Q: What does rev-vdW-DF2 give for subsurface interstitial H in the ferromagnetic Co(0001) slab (the most weakly bound atom of an adsorbed layer of 10.5 H atoms/nm² (5 per cell), with the others left on the surface, most stable site up to 2.15 Å deep)?
A: The maximum host-atom displacement induced by all H atoms in the cell is 0.08 Å and the H-induced host strain energy (supercell total for all H atoms) is 0.12 eV.

Task: estimate the LDA result for an α-In2Se3-type monolayer of Ga2S2Se (S-Ga-Se-Ga-S from the bottom) (relaxed from a polar start, fourfold metal below and sixfold above) (remark: not checked against measurements).
Answer: cell parameter a 3.603 Å, thickness measured from the bottom atomic plane to the top atomic plane 6.07 Å, middle-anion height above the mean metal plane 0.350 Å, out-of-plane 2D polarization (positive upward) -11.93 pC/m and step in the planar-averaged electrostatic potential, upper vacuum minus lower -1.347 V

Task: estimate the HSE06 on r²SCAN geometries result for substitutional O on the As site at the As core of the undissociated 60° dislocation in GaAs (F-43m) (Burgers vector 1/2⟨110⟩, line along ⟨110⟩, glide plane (111), core structure: glide set, with a 5/7 ring and a single period, one defect per 16.0 Å of line) (remark: the same calculation in r2SCAN missed its lab check in Si; the core shifts or is rebuilt, so it depends on the defects' spacing; includes the potential of a charged line, which depends on the cell).
Answer: Eb to the dislocation (Eb > 0 attractive), EF − E_VBM = 0.17 eV 1.86 eV and Eb to the dislocation (Eb > 0 attractive), EF − E_VBM = 1.08 eV 2.06 eV

Task: estimate the LAK on r²SCAN geometries result for niobium-doped rutile GeO2 (P42/mnm), 6.25% Ge-site substitution, 2.2×10²¹ cm⁻³ (periodic array of neutral dopants, at the undoped r2SCAN lattice, no spin-orbit coupling) (remark: not checked against measurements).
Answer: mean energy of the minority-spin Nb d level in the conduction band above the valence band edge 4.73 eV, minimum energy of the minority-spin Nb d band within the conduction band, measured from the valence-band edge 4.41 eV, E_top of the minority-spin Nb d conduction-band level − E_VBM 4.99 eV, occupancy of the minority-spin Nb d level in the conduction band 0.0 % and Nb site projection of the spin-minority Nb d-derived conduction-band state 70 %

Task: estimate the PBEsol on r²SCAN geometries result for vacancy-mediated W diffusion in Ti2AlC (P6_3/mmc) (starting from W on Al's site and a vacancy of Al, whose lowest pair has W moved to Ti's site) (remark: not checked against measurements; activation energies built on it missed their lab check).
Answer: migration barrier within the (001) plane 1.38 eV and energy of the highest solute–vacancy exchange transition state above the lowest-energy solute–vacancy pair 1.33 eV

Task: estimate the RPBE//rev-vdW-DF2 result for RhCp(CO)2 adsorbed on Rh(211) precovered with 7.3 CO per nm² (1.78 nm² cell) (remark: the same calculation in rev-vdW-DF2 missed its lab check on clean surfaces).
Answer: adsorption energy, with more negative values meaning stronger binding -0.18 eV

Q: What does r²SCAN+rVV10 give for CHF3(ads) on clean Ta(110) (coverage 0.81 per nm², intact)?
A: The adsorbate net charge from Bader analysis is -0.07 e and the work function change upon adsorption is -0.15 eV.

Task: estimate the r²SCAN result for In on Hf's site next to Lu on Hf's site in monoclinic HfO2 (P21/c) (net spin 1 μB at charge -1 and 0 μB at charge -2, in a metastable form at charge -1) (remark: one charge is never the lowest (negative U); the pair isn't bound at some charges; depends on the cell's size; from an extrapolated curve; such values missed their lab check).
Answer: energy released on relaxing charge state -1 from the equilibrium geometry of charge state -2 to its own 0.32 eV and Huang–Rhys factor on the q = -1 potential energy surface, starting from the q = -2 structure 4.9

Q: What does rev-vdW-DF2 give for HI adsorbed on Si-terminated tetragonal WSi2(112) precovered with 14.5 O per nm² (1.24 nm² cell) (remark: this method missed its lab check on clean surfaces; the surface itself rearranges; the layer has a lower arrangement that the search missed; may include a further rebuilding of the surface)?
A: The adsorption energy, with more negative values meaning stronger binding is -0.38 eV.

Task: estimate the G0W0@ωB97X-D3(BJ)//ωB97X-D3(BJ) result for gaseous GaCl2(Me-amd) (name: dichloro(N,N'-dimethylacetamidinato)gallium) (remark: not checked against measurements).
Answer: BE of occupied level 2 (levels counted from the highest, degeneracies grouped) 10.9 eV, BE of occupied level 3 (levels counted from the highest, degeneracies grouped) 11.0 eV, BE of occupied level 4 (levels counted from the highest, degeneracies grouped) 11.1 eV, BE of occupied level 5 (levels counted from the highest, degeneracies grouped) 11.9 eV, BE of occupied level 6 (levels counted from the highest, degeneracies grouped) 12.3 eV and BE of occupied level 7 (levels counted from the highest, degeneracies grouped) 12.9 eV

Q: What does RPBE//r²SCAN+rVV10 give for the etch reaction InF3(s) + 2 NMe3(g) → InF3(NMe3)2(g) of bulk InF3 (R-3c) (remark: only r2SCAN+rVV10 has a lab check's verdict)?
A: The overall energy of reaction per atom etched is 0.05 eV.

Q: What does rev-vdW-DF2 give for N(CH3)2-covered Al-terminated NiAl(100) (1.0 nm² cell) (remark: not checked against measurements; a forced packing, past saturation)?
A: The mean formation energy per adsorbate at 7.0 per nm², referenced to CH4(g), NH3(g) and H2(g) is 1.80 eV.